Q: What does rev-vdW-DF2 give for TiCp(NH)Cl adsorbed on N/Ti-terminated TiN(100)?
A: The intra-adsorbate Ti–Cl bond length is 2.39 angstrom and the intra-adsorbate Ti–N bond length is 1.84 angstrom.

Q: What does rev-vdW-DF2 give for Ti(CH$_{3}$)Cl/γ-TiAl(110) (Al-terminated)?
A: The intra-adsorbate Ti–Cl bond length is 2.36 angstrom.